First-principles data

* Mo-on-Si substitutional defect at a C11b MoSi2 (112)/[1-10] symmetric tilt boundary, 1.22 solute atoms per nm²: RPBE (remark: not checked against measurements) segregation energy from the same sort of site in bulk MoSi2 (negative if bound) (most stable site) -2.56 eV